Simulation summary

r²SCAN run on TaHfB4 [Immm] finished: density of states at the Fermi level = 0.21 per eV per atom
r²SCAN run on Y2Ir2Sn [C2/c] finished: density of states at the Fermi level = 0.70 per eV per atom
r²SCAN run on Ga2Rh4FeMn [P4/mmm] finished: density of states at the Fermi level = 0.12 per eV per atom
r2SCAN+rVV10 run on ordered YSb0.5P0.5 [R-3m] finished: density of states at the Fermi level = 0.13 per eV per atom
r²SCAN run on Rh2NiY [R-3m] finished: density of states at the Fermi level = 0.60 per eV per atom
r²SCAN run on ZnMg2 [I4/mcm] finished: density of states at the Fermi level = 0.37 per eV per atom
r²SCAN run on MgIr3S6O24 [R3] finished: density of states at the Fermi level = 0.26 per eV per atom
r2SCAN+rVV10 run on Pd2Ba6HBr3 [C2/m] finished: density of states at the Fermi level = 0.68 per eV per atom